{"formula": "amorphous oxide with a metal composition of In:Ga:Zn = 5:1:6", "case": "In atom (bonded to 6 O; to 5 O without the defect; 3.56 Å from the defect) at an O vacancy with one H 2.5 Å away (charge -1; as H on metal; the missing O was bonded to 3 In; the metals nearest to the vacant site are In at 1.9 Å, In at 2.2 Å, In at 2.4 Å, In at 2.5 Å and Ga at 3.6 Å)", "xc": "r²SCAN", "remark": "such values missed their lab check, which had only other elements; a learned potential made the glass; it may ionize in a larger cell; metals trap two of the electrons, and in HSE06 such forms are almost never as stable as charge +1; includes a lasting rearrangement of the glass", "C_Q(¹¹⁵In) [MHz]": -124, "EFG asymmetry parameter η": 0.89}
{"formula": "step HCHO* → HCO* + H* on hfac-precovered Ir(111) (1.9 hfac/nm²)", "case": "1.61 nm² cell, hfac: hexafluoroacetylacetonate", "xc": "RPBE//rev-vdW-DF2", "remark": "the saddle is mainly another motion than the bond's breaking; the clean surface's cell may differ in width; the clean surface's value is doubtful", "transition-state energy relative to that on the clean surface, both referenced to the gas phase [eV]": 0.66}
{"formula": "β-Ga₂O₃", "sg": "No. 12", "case": "substitutional antimony impurity at the gallium site, on the Ga site with 6 O neighbours at a mean 2.00 Å, net spin 0 μB at charge +2 and 1 μB at charge +1", "xc": "HISS", "remark": "one charge is never the lowest (negative U); this method missed its lab check", "transition level ε(1+/2+) measured from the VBM [eV]": 4.66, "transition level ε(1+/2+) measured down from the CBM [eV]": 0.73}
{"formula": "clean (110) facet of RuAl", "case": "ordered monolayer of the carboxylic acid C7H6O2 (R-COOH → RCOO* + ½ H2, R = phenyl), 3.99 molecules per nm², 2 per cell", "xc": "r2SCAN+rVV10 on rev-vdW-DF2 geometries", "remark": "this kind of calculation missed its lab check; r2SCAN+rVV10's magnetism here may be an artefact; such changes were mostly too negative", "change in work function after coating (Δφ) [eV]": -1.58}
{"formula": "β-Si3N4(0001) with 6.0 NH2 and 6.0 NH per nm²", "case": "band of the twist of NH2 bonded to Hf and Si (mixed with the rock of NH2 bonded to Hf and Si; Si-N stretch of NH2 bonded to Si; the 2nd highest in wavenumber of 3 such; one mode per cell) at the reacting site after the step N-H* + HfBr4 → N-HfBr3* + HBr, 1.5 nm² cell", "xc": "rev-vdW-DF2", "remark": "not checked against measurements; the product may have lower forms", "integrated IR absorption intensity per cell, polarised along the surface normal [km/mol]": 8.5}
{"formula": "AlH₂–F bond-breaking step AlH₂F* → AlH₂* + F* on Al-terminated D023-ZrAl₃(110)", "xc": "harmonic transition-state theory on r2SCAN+rVV10//rev-vdW-DF2", "remark": "the same calculation in rev-vdW-DF2 missed its lab check on barriers", "log10 of the forward rate coefficient in s⁻¹ at 200 °C": 6.8, "log10 of the forward rate coefficient in s⁻¹ at 300 °C": 7.9, "log10 of the forward rate coefficient in s⁻¹ at 400 °C": 8.7, "log10(k_rev/s⁻¹) at 300 °C, per site at unit coverages": 9.7, "log10 γ at 300 °C, γ = reaction probability per gas-surface collision": 0.0}
{"formula": "zinc-blende GaAs", "sg": "No. 216", "case": "substitutional silicon impurity at the gallium site paired with a hydrogen interstitial defect, charge +1, spin 1/2, about C3v symmetry, nucleus: As with 4 Ga at 2.44 to 2.45 Å, 8.5 Å from the atom with the most spin, mean of 3 alike", "xc": "PBEsol on HSE06 geometries", "remark": "this charge is never the stable one; the isotropic part lacks core polarization; in a test radical the isotropic part was over 25% off the all-electron value", "isotropic hyperfine coupling to arsenic-75 [MHz]": 20.0, "axial hyperfine interaction parameter b for ⁷⁵As (where A∥ = a + 2b) [MHz]": 2.68}
{"formula": "reaction SiH3N(CH3)2* → N(CH3)2* + SiH3* on Si-terminated Mo3Si(110) precovered with 3.7 N(CH3)2 per nm²", "case": "1.35 nm² cell", "xc": "r2SCAN+rVV10//rev-vdW-DF2", "remark": "the same calculation in rev-vdW-DF2 missed its lab check on clean surfaces' barriers; the layer rearranges into a higher form than its reference, and a lower one may exist; the search may have missed a lower arrangement of the layer; any barrier to entering the layer is left out", "transition-state level on the energy profile, with the gas-phase reactant as zero [eV]": -0.23}
{"formula": "orthorhombic RhSi", "sg": "No. 62", "case": "chromium diffusing interstitially, axes b < a < c", "xc": "r²SCAN", "remark": "not checked against measurements", "activation energy for migration in the [010] direction [eV]": 0.76, "in-plane migration barrier, (100) plane [eV]": 0.93, "activation energy for migration in three dimensions [eV]": 1.47, "transition-state solution energy of Cr, highest saddle, vs. elemental bulk Cr [eV]": 4.02}
{"formula": "MFM capacitor at 0 V (ferroelectric: tetragonal P4mm KNbO₃ (001), both electrodes: Ag (001))", "case": "17 cation planes thick, ending in NbO2, fcc Ag strained to fit the film, started as one domain, polarity named as it started, planes counted from the interface that the polarization points away from", "xc": "r2SCAN+rVV10", "remark": "not checked against measurements; the film split into two opposed domains, so its polarization and field are only means", "average cation charge from Bader analysis in cation layer 1 [e]": 2.68, "average cation charge from Bader analysis in cation layer 2 [e]": 0.83, "average cation charge from Bader analysis in cation layer 3 [e]": 2.80, "average cation charge from Bader analysis in cation layer 4 [e]": 0.83, "average cation charge from Bader analysis in cation layer 5 [e]": 2.82, "average cation charge from Bader analysis in cation layer 6 [e]": 0.83}
{"formula": "a bilayer of GaSe-type GaInSe2 (Se-In-Ga-Se from the bottom) on ZrSe2 sliding from AbC AbbA to AbC BccB stacking", "case": "sites lettered from the bottom, anions in capitals, strained to a common lattice", "xc": "LDA", "remark": "not checked against measurements; the LDA lacks long-range dispersion", "interlayer binding energy (in AbC AbbA stacking) [meV/Å²]": 12.19}
{"formula": "amorphous InGaO_x (In/Ga = 3/1)", "case": "In atom (bonded to 6 O; 3.96 Å from the defect) at an O vacancy holding two H (charge +2; as one H on metal and a hydroxyl; the missing O was bonded to 3 In and 1 Ga; nearest metals In at 2.1 Å, Ga at 2.2 Å, In at 2.2 Å, In at 2.5 Å and In at 3.4 Å)", "xc": "r²SCAN", "remark": "not checked against measurements; a learned potential made the glass; without the cell's charged background, about 0.2 eV higher per unit of positive charge; with the core hole its sign may differ", "In 1s XPS binding energy shift (initial-state approximation) referenced to the mean of all In sites in the defect-free film [eV]": -0.02, "ΔE_B(In 1s, initial state) with respect to the same site in the defect-free cell [eV]": 0.14}
{"formula": "Ge(111), with one H on each top Ge atom", "case": "etch step (*Ge)GeH3 → *GeH + GeH2(g) (GeH2 leaving), 1.25 nm² cell", "xc": "r2SCAN+rVV10", "remark": "its k-points omit Γ, so the gap may be too wide", "theoretical band gap of the thin slab before the reaction step, including surface states [eV]": 1.49, "theoretical E_g (thin slab with surface states, after the step, any gaseous product desorbed) [eV]": 1.49}
{"formula": "amorphous GaZnO_x (Ga/Zn = 5/1)", "case": "O atom (bonded to 3 Ga; 2.64 Å from the defect) at an O vacancy with one H 2.4 Å away (charge -1; as H on metal; the missing O was bonded to 2 Ga and 1 Zn; the metals nearest to the vacant site are Ga at 1.5 Å, Zn at 1.7 Å, Ga at 2.1 Å, Ga at 2.6 Å and Ga at 2.9 Å)", "xc": "r²SCAN", "remark": "such values missed their lab check; a learned potential made the glass; metals trap two of the electrons", "electric quadrupole coupling constant C_Q of the O-17 nucleus [MHz]": 4.00, "EFG asymmetry parameter η": 0.26}
{"formula": "O vacancy with 2 N in place of 2 O beside it near the interface of Al2O3 on Si(001)", "case": "0.2 Å into the amorphous Al2O3 from interface 1, the upper (001) face of Si against Al2O3", "xc": "HSE06", "remark": "one site in one model; its rebonding leaves an atom further out short of a bond; this method missed its lab check", "thermodynamic charge-state transition energy (+2/+1) from the top of the silicon valence band [eV]": 0.08}
{"formula": "acetic acid adsorbed on hydroxylated MgO(111), with 13.1 bridging OH per nm²", "case": "coverage 1.09 per nm², intact", "xc": "ωB97M-V//r2SCAN+rVV10", "remark": "not checked against measurements", "adsorbate binding energy E_b (more negative = stronger binding) [eV]": -0.78}
{"formula": "gas-phase protolysis Ru(MeCp)2 + CH3OH → Ru(CH3O)(MeCp) + MeCpH", "case": "MeCpH: 1-methylcyclopentadiene", "xc": "ωB97X-D3(BJ)", "entropy change of the reaction at 298 K and 1 bar [J/(mol K)]": 47.4, "ZPE correction to ΔH_rxn [kJ/mol]": -4.7}
{"formula": "α-Ga₂O₃ (R-3c) with a 3.12% Al fraction on the Ga sublattice (1.3×10²¹ cm⁻³)", "case": "periodic array of neutral dopants, at the undoped r2SCAN lattice, no spin-orbit coupling", "xc": "TASK on r2SCAN geometries", "remark": "not checked against measurements", "conduction band velocity renormalization v/v_undoped at the nominal Fermi level for one electron per dopant (corrected for Brillouin-zone folding)": 0.99, "spectral weight retained by the unfolded CB at the energy that one electron per dopant would fill it to [%]": 99, "projection of the conduction band onto Al atoms at the Fermi energy for one electron per dopant atom [%]": 0.3, "percentage contribution of the replaced atom to the undoped conduction band, at the level it would fill to if each dopant gave one electron [%]": 1.7}
{"formula": "the gas-phase protolysis TaH3Br2 + H2 → TaH4Br + HBr", "xc": "ωB97X-D3(BJ)", "entropy change of the reaction at 298 K and 1 bar [J/(mol K)]": 28.8, "ZPE correction to ΔH_rxn [kJ/mol]": -0.5}
{"formula": "V_Ge near the SiO₂/Si₀.₂₅Ge₀.₇₅(001) interface (Si₀.₂₅Ge₀.₇₅ strain-relaxed)", "case": "4.7 Å into the Si0.25Ge0.75 from interface 2, at a site bonded to 3 Ge + 1 Si", "xc": "HSE06", "remark": "one site in one model", "total spin moment in charge state -4 [μ_B]": 0.00, "shortest Ge···Ge separation across the vacancy, charge state -4 [angstrom]": 3.03}
{"formula": "bare Rh(111)", "case": "Cl atom (bonded to W, and to 2 Rh of the surface; Cl-W 2.59 Å, Cl-surface Rh 2.49 to 2.52 Å) of intact adsorbed WOCl4, coverage 1.01 per nm²", "xc": "PBEsol ΔSCF on r2SCAN+rVV10 geometries", "remark": "its lab check passed, but had no case like this; partly dissociated, with a bond stretched by over 18%; at best metastable, as a reacted form is lower", "Cl 2p3/2 core-level binding energy (CLBE, Fermi-level reference, aligned to one measured peak) [eV]": 198.85}
{"formula": "HfSiO₄ in the amorphous state", "case": "reaction Si-O + H2S → Si-SH + H-O of one molecule with one Si-O bond, at one 1.63 Å bond picked for a low transition state, with the attacked Si bonded to 4 O, and the leaving O to 1 Si and 1 Hf at an angle of 121° to the bond", "xc": "transition-state theory on r2SCAN+rVV10", "remark": "not checked against measurements; a learned potential made the glass; other bonds change too; may be several orders of magnitude too high; the search is unsure in glasses with a metal; the highest of 2 saddles; rough, as the saddle's unstable mode wasn't resolved; no tunnelling or back reaction", "log₁₀ k_eff (effective rate per bond in s⁻¹, equilibrium with 1 bar gas, 25 °C)": -14.8}
{"formula": "reaction RuCp2* → Ru(cyclo[CCHCHCHCH])(Cp)* + H* on Ru(10-15) precovered with 8.9 CO per nm²", "case": "1.69 nm² cell", "xc": "harmonic transition-state theory on optB88-vdW//rev-vdW-DF2", "remark": "the same calculation in rev-vdW-DF2 missed its lab check on clean surfaces' barriers; any barrier to entering the layer is left out; may be too fast, as any rise to the separated fragments isn't counted", "log10 of the unblocked reaction probability per gas-surface encounter at 300 °C (no blocking by the layer)": -0.1}
{"formula": "gaseous SnF2I", "case": "name: difluoroiodotin", "xc": "binary-encounter-Bethe (BEB) theory on G0W0 levels//ωB97X-D3(BJ)", "remark": "not checked against measurements", "σ_ion (total, electron impact, 70 eV) [Å²]": 10.6, "σ_ion (total, electron impact, 100 eV) [Å²]": 10.3, "σ_ion (total, electron impact, 200 eV) [Å²]": 8.27, "σ_ion (total, electron impact, 500 eV) [Å²]": 4.93, "σ_ion (total, electron impact, 1000 eV) [Å²]": 3.01}